First-principles data

the reaction Zr(CH3)I3* + H* → ZrI3* + CH4* on Al-terminated D023-ZrAl3(110) by RPBE//rev-vdW-DF2 -> activation barrier from the separately adsorbed reactants 0.78 eV
surface reaction SiH3CH3(ad) → SiH2CH3(ad) + H(ad) on the Si termination of C54-TiSi2(111) in the presence of 17.6 preadsorbed Ti atoms per nm², 1.36 nm² of surface per periodic cell by RPBE//rev-vdW-DF2 (remark: the program warned about an electronic state; an adsorbed state may be short-lived) -> reverse activation barrier from the separately adsorbed products 0.73 eV
CH3CH2CH2C(ads) → CH3CH2CHC(ads) + H(ads) on Al/Cu-terminated θ-CuAl2(101) by rev-vdW-DF2 (remark: this method missed its lab check) -> activation barrier from the adsorbed reactant 0.94 eV
GaF3(01-12) surface at its five-coordinated site, reaction GaBr2* + F* + SiBr4(g) → GaBr3* + SiFBr3(g) at a top Ga atom (originally bonded to 5 F), simulation cell with a 2.01 nm² cross-section parallel to the surface by HSE06-D3(BJ)//r2SCAN+rVV10 (remark: not checked against measurements; a state may be metastable) -> reaction energy of the ligand's uptake 0.07 eV
amorphous indium-gallium oxide (1:5 In:Ga), O atom (bonded to 3 Ga; 3.18 Å from the defect) at interstitial H (charge -1; as H on metal; nearest metals Ga at 1.5 Å, In at 2.5 Å, Ga at 2.8 Å, Ga at 2.9 Å and Ga at 3.2 Å) by r2SCAN meta-GGA (remark: such values missed their lab check; a learned potential made the glass; usually not the lowest form at this charge) -> quadrupole coupling C_Q of ¹⁷O 5.28 MHz, field-gradient asymmetry η 0.39
hydrogen-covered 2×1 silicon (001) surface, band of the Sn-H stretch of SnH bonded to three Si (one mode per cell) at the reacting site before the step H* + H* → H2(g) (at neighbouring atoms of two dimers in one row (Si-H and Sn-H)), cell covering 2.4 square nanometres by r2SCAN+rVV10 (remark: not checked against measurements) -> infrared intensity (per cell, field normal to the surface) 45 km/mol
ordered AlSb0.75As0.25 in P-43m, point defect Ca_Al, ordered alloy, at the chemical-potential limit that minimizes the defect formation energy, μ_Ca = -2.25 eV and μ_Al = -0.48 eV referenced to the elements by r2SCAN+rVV10 with HSE06 band edges (remark: not checked against measurements) -> formation energy with Fermi level at valence band top (charge +1) 2.36 eV, formation energy with Fermi level at valence band top (charge -1) 2.52 eV, formation energy with Fermi level in mid gap 1.81 eV
amorphous LaAlO3, one H2 molecule, at one cell's lowest site, centred 2.58 Å from the nearest atom of the undisturbed glass, closest contact H to O 2.27 Å by rev-vdW-DF2 on r2SCAN+rVV10 geometries (remark: not checked against measurements; a learned potential made the glass) -> solution energy (from the free gas, negative if bound) -0.01 eV